{"formula": "monoclinic Al₂NP", "sg": "Cm", "case": "silicon-for-phosphorus substitution (Si_P) (site 1 of 2), 1 out of 8", "xc": "MS1", "calculated occupied-unoccupied gap [eV]": 0.000}
{"formula": "tetragonal MgCoGe", "sg": "P4/nmm", "xc": "SCAN+rVV10", "remark": "doubtful: it includes the strain energy of another functional's geometry", "enthalpy of formation [eV/atom]": -0.30}
{"formula": "tetragonal Fe₄CoAl", "sg": "P4/mmm", "xc": "r²SCAN", "enthalpy of formation [eV/atom]": -0.14}
{"formula": "monoclinic CoPtCu₃", "sg": "Cm", "xc": "r²SCAN", "V/N [Å³/atom]": 12.4}
{"formula": "rhombohedral Y₂Se₃", "sg": "R3̄c", "xc": "HSE06", "calculated energy gap [eV]": 2.89}
{"formula": "Sr6SeTe5", "sg": "C2/m", "case": "Bi substituting for Te (site 1 of 3), 1 in 15", "xc": "WC", "remark": "doubtful: it includes the strain energy of another functional's geometry", "substitution energy [eV]": 2.76}
{"formula": "IrAsTe", "sg": "P213", "xc": "HLE16", "median of the energy distribution of optical transitions [eV]": 2.708}
{"formula": "orthorhombic Sr₂GdO₄(100) surface", "sg": "Pbam", "case": "6.1 Å slab", "xc": "PBEsol", "magnetic moment per atom [μB per atom]": 0.86}
{"formula": "monoclinic Al₂Ge₂O₇", "sg": "P2₁/c", "xc": "PBEsol", "remark": "doubtful", "hole conductivity effective mass (directional harmonic mean) [m₀]": 1.801}
{"formula": "La2SeS", "sg": "P4/mmm", "xc": "PBEsol", "V/N [Å³/atom]": 25.9}
{"formula": "rhombohedral MgZn₃Se₃Te", "sg": "R3m", "xc": "r2SCAN+D3(BJ)-ATM+SOC", "calculated energy gap [eV]": 0.94}
{"formula": "orthorhombic Ba₂Pd₃AgIn₄", "sg": "C222", "case": "cadmium-for-indium substitution (Cd_In) (site 2 of 3), 1 out of 12", "xc": "r²SCAN", "average DOS within approximately ±0.4 eV of the Fermi level [states/eV per atom]": 0.543}
{"formula": "tetragonal BPSe₄(100) surface", "sg": "I4̄", "case": "11.2 Å slab", "xc": "optB86b-vdW", "electron affinity (EA) [eV]": 4.17}
{"formula": "trigonal MnPbTeO₆", "sg": "P312", "case": "fluorine-for-oxygen substitution (F_O), 5.56% F doping", "xc": "PBEsol", "remark": "not the ground state", "calculated occupied-unoccupied gap [eV]": 0.017}
{"formula": "trigonal ordered SnS₁.₆Se₀.₄", "sg": "P3̄m1", "case": "chlorine-for-sulfur substitution (Cl_S) (site 3 of 4), 1 out of 24", "xc": "rVV10", "calculated occupied-unoccupied gap [eV]": 0.000}
{"formula": "Ga3AlP2As2", "sg": "Cmm2", "case": "Te substituting for P, 1 in 8", "xc": "LDA", "calculated max. energy gap near E_F [eV]": 1.036, "calculated occupied-unoccupied gap [eV]": 0.000}